First-principles data

## ordered Cd0.25Mg0.75Se0.25Te0.75 (space group Amm2, No. 38)
DFT-PBEsol results
orientationally averaged effective hole mass (harmonic average): 0.386 m₀
Voigt–Reuss–Hill shear modulus: 12.68 GPa
isotropic Young's modulus in the Voigt–Reuss–Hill (VRH) scheme: 34.39 GPa
Voigt-Reuss-Hill Poisson ratio ν_VRH: 0.356
aggregate compressional wave velocity V_P: 3.663 km/s

## WZrTi2N4 (space group Pmm2, No. 25)
HSE12+SOC results
DOS within ~0.2 eV of E_F: 0.264 states/eV per atom